Fm-3m SrTe(100) on I4/mmm Sr4As2O(001) was studied in r2SCAN+rVV10 with HSE06 band edges, where its valence offset (film less substrate) equals -0.214 eV and its conduction offset (film less substrate) equals 0.235 eV. Within r2SCAN+rVV10 with HSE06 band edges, the I-42d ZnSnP2(110)/F-43m LiZnP(110) heterointerface is found to have a valence offset (film less substrate) of -0.300 eV and a conduction offset (film less substrate) of -0.434 eV. the Fd-3m Ge(111)/Fd-3m C(111) heterointerface, fit 2 was studied in r2SCAN+rVV10 with HSE06 band edges, where its valence offset (film less substrate) equals 1.70 eV and its conduction offset (film less substrate) equals -2.93 eV. Fm-3m NaBr(100) on P4/nmm BaZrN2(001) was studied in r2SCAN+rVV10 with HSE06 band edges, where its valence offset (film less substrate) equals -2.38 eV and its conduction offset (film less substrate) equals 0.978 eV. the P42/mnm SnO2(110)/R-3m MgCN2(01-12) heterointerface was studied in r2SCAN+rVV10 with HSE06 band edges, where its valence offset (film less substrate) equals -2.10 eV and its conduction offset (film less substrate) equals -4.27 eV. Within r2SCAN+rVV10 with HSE06 band edges, the I-42d AgAlTe2(101)/Pmn21 Ag3PS4(100) heterointerface is found to have a valence offset (film less substrate) of 0.704 eV and a conduction offset (film less substrate) of 0.370 eV. the Fm-3m NaBr(100)/R-3m KErS2(10-14) heterointerface was studied in r2SCAN+rVV10 with HSE06 band edges (remark: 4f levels left out), where its valence offset (film less substrate) equals -1.52 eV and its conduction offset (film less substrate) equals 0.616 eV. Within r2SCAN+rVV10 with HSE06 band edges, the F-43m ZnS(110)/P-3m1 Tm2O2S(01-11) heterointerface (remark: 4f levels left out) is found to have a valence offset (film less substrate) of 0.449 eV and a conduction offset (film less substrate) of -0.279 eV. Within r2SCAN+rVV10 with HSE06 band edges, the Pnma SrHfO3(010)/I4/m Ba2CaWO6(001) heterointerface is found to have a valence offset (film less substrate) of 0.0924 eV and a conduction offset (film less substrate) of 1.59 eV. the I41/amd TiO2(101)/I-42d CuAlS2(110) heterointerface was studied in r2SCAN+rVV10 with HSE06 band edges, where its valence offset (film less substrate) equals -2.55 eV and its conduction offset (film less substrate) equals -2.09 eV. Fm-3m CaO(100) on Cmc21 BaMgF4(010) was studied in r2SCAN+rVV10 with HSE06 band edges, where its valence offset (film less substrate) equals 4.47 eV and its conduction offset (film less substrate) equals 0.321 eV. the Fd-3m Ge(111)/P-3m1 BaMg2Sb2(0001) heterointerface was studied in r2SCAN+rVV10 with HSE06 band edges, where its valence offset (film less substrate) equals 0.237 eV and its conduction offset (film less substrate) equals -0.258 eV. the Ia-3 La2O3(110)/I-42d CuBSe2(101) heterointerface was studied in r2SCAN+rVV10 with HSE06 band edges, where its valence offset (film less substrate) equals -2.19 eV and its conduction offset (film less substrate) equals 0.378 eV. the Fm-3m PbF2(110)/I4/mmm PbF4(001) heterointerface was studied in r2SCAN+rVV10 with HSE06 band edges, where its valence offset (film less substrate) equals 2.96 eV and its conduction offset (film less substrate) equals 4.63 eV. Within r2SCAN+rVV10 with HSE06 band edges, the Fm-3m PbSe(100)/Fm-3m LaN(100) heterointerface is found to have a valence offset (film less substrate) of 0.367 eV and a conduction offset (film less substrate) of 0.0357 eV. Within r2SCAN+rVV10 with HSE06 band edges, the P21/c ZrO2(111)/I-42m Ag2ZnSnS4(110) heterointerface is found to have a valence offset (film less substrate) of -2.17 eV and a conduction offset (film less substrate) of 1.71 eV.